glassy InGaZnO4, Ga atom (bonded to 4 O; 3.69 Å from the defect) at interstitial H (charge -1; as H on metal; nearest metals Zn at 1.7 Å, Zn at 1.7 Å, Zn at 2.6 Å, Zn at 2.8 Å and Zn at 3.3 Å) / HSE06 on r²SCAN geometries (remark: such values missed their lab check; a learned potential made the glass; usually not the lowest form at this charge; includes a lasting rearrangement of the glass) / NQCC C_Q for Ga-71: -19.4 MHz
amorphous In-Ga-Zn-O (In:Ga:Zn = 4:2:3), Ga atom (bonded to 5 O at 1.84 to 2.08 Å), non-defective cell, melt-quench realization 1 / r2SCAN (remark: such values missed their lab check; a learned potential made the glass; the sign means little, as η is near 1) / NQCC C_Q for Ga-71: -18.8 MHz / asymmetry parameter of the nuclear quadrupole interaction: 0.98